DFT results

[r2SCAN+U] CuCd₂(PO₄)₂ [P-1]: ρ = 4.84 g/cm3, formation energy ΔE_cp relative to the most competing phases = -16 meV atom⁻¹